{"formula": "MeSO3H adsorbed on amorphous SiO2 with 4.1 F per nm²", "case": "adsorbed without dissociation, 0.69/nm²", "xc": "r2SCAN+rVV10 in VASP", "remark": "not checked against measurements; one small patch, and a learned potential made the glass; the surface is metastable, as it has a lower form", "E_ads (negative for stable adsorption) [eV]": -0.69}
{"formula": "Ir1 O2", "sg": "P4_2/mnm, #136", "case": "F hopping between interstitial positions, F at the maximum of the energy profile for [001] diffusion, with 4 Ir and 5 O as neighbors", "xc": "r²SCAN", "ħω of F (softer of two modes perpendicular to the path, fixed host) [meV]": 40, "higher vibrational energy ħω of F perpendicular to the migration path (host atoms fixed) [meV]": 58}